sX-LDA predicts that Ba2MgSeO6 (#225) has a calculated minimum direct band gap of 2.510 eV and a median optical excitation energy of 11.21 eV.
SevenNet-0 (machine-learned potential) gives intermetallic Cu7Cd (#225) a bulk modulus K of 114 GPa.
N12-SX gives Al4NPAs2 (#115) a calculated band gap of 1.40 eV.
r2SCAN+SOC predicts that the zirconium ruthenium silicide ZrRuSi (#62) (remark: doubtful: it includes the strain energy of another functional's geometry) has a formation energy of -0.99 eV atom⁻¹.
hybrid DFT (HSE06) predicts that Ga3Al2P4As (R3m) (on the lattice of Ga3Al2P4Sb) has a calculated band gap of 2.03 eV.
SevenNet-0 (machine-learned potential) gives the lead tin selenide Pb5SnSe6 (#164) a volume of 29.7 Å3/atom.
MACE-MPA-0 (machine-learned potential) gives the palladium platinum telluride Pd3PtTe6 (#160) a volume of 24.8 Å3/atom.
optPBE-vdW gives intermetallic WMo2 (#2) a volume of 16.0 Å3/atom.
DFT (PBEsol) predicts that InSbTe2 (#123) has a min. optical phonon freq. at Γ (imag. as negative) of 32.42 cm-1.
PBEsol+DMFT predicts that manganese(II) oxide (#8) (at 6 gigapascals) has a largest paramagnetic-state d-shell local moment at long times of 4.788 μ_B and a largest equal-time local magnetic moment of any d shell of 4.810 μ_B.
DFT (PBEsol) gives BaSrGeS4 (P21/m) (-1.6% uniaxial strain along [100]) a m_h* (harmonic average over directions) of 0.569 m_e, a strain energy per atom of 0.918 meV atom⁻¹ and a stress along the uniaxial loading direction (positive for tension) of -0.588 GPa.
rev-vdW-DF2 gives trinickel tetraselenide (#166) a formation energy of -0.26 eV atom⁻¹.
RS-DDH gives the calcium indium oxide Ca3In2O6 (#139) (at 6 gigapascals) a strong optical absorption onset E_onset at 10 μm⁻¹ of 4.910 eV, a reflectivity R(λ = 589 nm) of 8.924 %, a real refractive index (589 nm) of 1.852, an optical constant k at λ = 589 nm of 0.000, a real refractive index (193 nm) of 2.156 and an optical constant k at λ = 193 nm of 0.239.
BEEF-vdW gives Ni2CoAl5 (Imm2) an electronic density of states near the Fermi level (within about 0.2 eV) of 0.373 states/eV per atom.
hybrid DFT (HSE06) predicts that the aluminum palladium telluride AlPd6Te (#123) (same cell size and shape as ScPd6Te) has a calculated band gap of 0.00 eV.
MACE-MPA-0 (machine-learned potential) predicts that intermetallic TaRhAu (#107) has a volume of 16.5 Å3/atom.
vdW-DF3-opt2 predicts that Hg2STe (Pmc21) has a volume of 30.8 Å3/atom.
PET-MAD-S 1.6 (machine-learned potential) predicts that the rubidium silver lutetium fluoride Rb2AgLuF6 (#225) has a volume of 18.3 Å3/atom.
rev-vdW-DF2 gives SnSi4C (P3m1) (-2% biaxial strain in the (0001) plane) (remark: doubtful) a strain energy per atom of 6.817 meV atom⁻¹.
optPBE-vdW gives Ni3AgPb2Bi (Cm) (on the lattice of Ni3AgSn2Bi) an electronic density of states near the Fermi level (within about 0.2 eV) of 0.536 states/eV per atom.
vdW-DF2 predicts that intermetallic NiCu5 (#65) (at 5 gigapascals) has a volume of 12.4 Å3/atom.
HSE06+D3(BJ) predicts that the tin cadmium oxide Sn2CdO3 (#31) has a calculated band gap of 1.38 eV.
DFT (r2SCAN) predicts that zinc-blende cobalt mononitride (+2% biaxial strain parallel to (110), zero out-of-plane strain) has an electronic density of states near the Fermi level (within about 0.2 eV) of 0.750 states/eV per atom, a mean Fermi velocity ⟨v_F⟩ of 4.835 10⁵ m/s, a strain energy per atom of 12.81 meV atom⁻¹ and a ⟨σ_∥⟩ (tension positive) of 10.74 GPa.
HLE17 gives ordered MgSe0.5S0.5 (#26) an electron band mass of 0.29 m_e.
HSE03 predicts that MgSc2Se2Te2 (#5) (same cell size and shape as MgAl2Se2Te2) has a calculated band gap of 1.79 eV.
DFT (r2SCAN) predicts that Ta2CoAl3 (R-3m) has a formation energy of -0.43 eV atom⁻¹.
PBEsol+D3(BJ) predicts that Ge2H6O2Se (#63) (remark: doubtful) has a m_h* (harmonic average over directions) of 1.257 m_e.
TM predicts that Pb7S5Se2 (#166) has a calculated minimum direct band gap of 0.434 eV.
DFT (r2SCAN) gives the strontium manganese tungsten oxide Sr2MnWO6 (#14) (remark: not the ground state) a calculated band gap of 0.84 eV.
DFT (r2SCAN) gives the cadmium titanium nitride CdTiN2 (#122) a formation energy of -0.89 eV atom⁻¹.
DFT (PBEsol) gives Pb4GeS2Se3 (#166) (same cell size and shape as Pb4SnS2Se3) (remark: doubtful: the gap is so narrow that the bands may be inverted) an electron band mass of 0.12 m_e.
DFT (PBEsol) predicts that ordered Ta0.5Nb0.5N (#44) ((001) in-plane biaxial strain of -1%) has an electron band mass of 0.43 m_e.